DFT results

1. RuMoIr2Si8 [P2/m]: PET-OMAD-S (machine-learned potential) (remark: doubtful: it relaxed to a cell whose proportions differ from the given one's by over 8%) volume 14.6 Å³ per atom
2. PbS, film with its surfaces parallel to the (001) planes, thickness t ≈ 15 Å: GGA-PBE ionization potential 3.97 eV